DFT results

Ga3AlNAs3 (Pm, #6), -0.5% isotropic strain within the (001) plane | HSE06 hybrid DFT | ΔE vs. the undeformed cell: 0.803 meV/atom | average in-plane stress (tensile positive): -0.992 GPa
FrRbAg2Te2 (P-3m1, #164), at 1.5 gigapascals | PET-MAD-S 1.6+D3(BJ) (machine-learned potential) | volume per atom: 33.7 A^3/atom